{"formula": "rhombohedral YOF", "sg": "R-3m", "case": "K on Y's site", "xc": "DFT (r2SCAN)", "Q_Bader(K), q = +2 [e]": 0.86, "Q_Bader(K), q = +1 [e]": 0.84, "Q_Bader(K), q = -1 [e]": 0.84, "Q_Bader(K), q = -2 [e]": 0.83}